DFT results

According to r2SCAN+rVV10+SOC, a (110) slab of BaPt$_2$Sb$_2$ (C2/m, #12) (4.8 Å film) has a vacuum work function of 3.23 eV. According to DFT (PBEsol), Mn substituting for Ge (site 3 of 3) in CaGe2O5 (P-1) (1 in 8) has a substitution energy of 1.20 eV. According to DFT-LDA, the (11-20) surface of Zr2CS MAX phase (P63/mmc) (6.8 Å film) has a vacuum work function of 3.43 eV. According to r2SCAN meta-GGA, LaAg (Pnma, #62) has a density of states within about 0.4 eV of the Fermi energy of 0.929 states/eV per atom.